First-principles data

Within MACE-MPA-0 (machine-learned potential), Hf4TaN4 [I4/m] is found to have a lowest optical phonon at the zone centre (negative if imaginary) of 37.33 cm⁻¹.
cubic CrMnIrSi [F4̄3m, #216] was studied in SevenNet-0 (machine-learned potential), where its lowest optical phonon at the zone centre (negative if imaginary) equals 116.9 cm⁻¹.
Within GGA-PBEsol, Cs2AgIrCl6 [Fm-3m] is found to have a lowest optical phonon at the zone centre (negative if imaginary) of 50.79 cm⁻¹.
Within rev-vdW-DF2, monoclinic Ba₂Ca₃Ag₂ [C2/m, #12] (remark: doubtful: it relaxed to a cell whose proportions differ from the given one's by over 8%) is found to have a lowest optical phonon at the zone centre (negative if imaginary) of 46.61 cm⁻¹.
Within GGA-PBEsol, rhombohedral TiTaZnC [R3m, #160] is found to have a lowest optical phonon at the zone centre (negative if imaginary) of 106.1 cm⁻¹.
Within MACE-MPA-0 (machine-learned potential), tetragonal Ba₉Ga₄ [I4/m, #87] is found to have a lowest optical phonon at the zone centre (negative if imaginary) of 26.14 cm⁻¹.
Within GGA-PBEsol, Ag6ZnGa5 [C2/m] is found to have a lowest optical phonon at the zone centre (negative if imaginary) of 56.82 cm⁻¹.
Hf5S8Se2 [C2/m] was studied in PET-MAD-S 1.6+D3(BJ) (machine-learned potential), where its lowest optical phonon at the zone centre (negative if imaginary) equals 44.29 cm⁻¹.
Within GGA-PBEsol, tetragonal TaMnPt₂ [I4/mmm, #139] is found to have a lowest optical phonon at the zone centre (negative if imaginary) of 111.0 cm⁻¹.
hexagonal MoNiAs [P6̄2m, #189] was studied in GGA-PBEsol, where its lowest optical phonon at the zone centre (negative if imaginary) equals 140.0 cm⁻¹.
Within MACE-MPA-0 (machine-learned potential), cubic TiVRuSn [F4̄3m, #216] is found to have a lowest optical phonon at the zone centre (negative if imaginary) of 171.5 cm⁻¹.
Within PET-OMat-S (machine-learned potential), Sc2Co2Zn [Immm] is found to have a lowest optical phonon at the zone centre (negative if imaginary) of 130.9 cm⁻¹.